First-principles data

| Crystal | Symmetry | Functional | Mass per unit volume [g/cm^3] | Energy above the convex hull of competing phases [meV atom⁻¹] | Atomization energy per atom [eV per atom] | Density of states at the Fermi level [per eV per atom] |
|---|---|---|---|---|---|---|
| Zr3Ge2 | P4/mbm | r2SCAN meta-GGA | 7.13 | -4 | 5.85 | 0.76 |